Simulation summary

Task: estimate the PET-OMAD-S (machine-learned potential) result for tetragonal Au$_{4}$In in I4/m.
Answer: formation energy -0.11 eV atom⁻¹

Q: What does vdW-DF2 give for AuCuSnTe3 in P21/m (remark: doubtful: it includes the strain energy of another functional's geometry)?
A: The formation energy is 0.20 eV atom⁻¹.

Q: What does DFT-PBEsol give for monoclinic Au$_{2}$AgCu$_{2}$Zn$_{2}$ in C2/m?
A: The formation energy is -0.10 eV atom⁻¹.

Q: What does DFT (r2SCAN) give for cubic Mo$_{4}$RhPt in F$\bar{4}$3m?
A: The formation energy is 0.18 eV atom⁻¹.

Q: What does PET-OMAD-S (machine-learned potential) give for hexagonal HfNb$_{2}$AlC$_{2}$ in P6$_{3}$/mmc?
A: The formation energy is -0.73 eV atom⁻¹.

Task: estimate the DFT (r2SCAN) result for Nb2Ga3 in Cmcm (remark: doubtful: it includes the strain energy of another functional's geometry).
Answer: formation energy -0.19 eV atom⁻¹

Task: estimate the PET-OMat-S (machine-learned potential) result for rhombohedral WN$_{2}$ in R$\bar{3}$m.
Answer: formation energy 0.23 eV atom⁻¹

Q: What does MACE-MPA-0 (machine-learned potential) give for tetragonal SrMgAuSi$_{2}$ in I$\bar{4}$m2?
A: The formation energy is -0.48 eV atom⁻¹.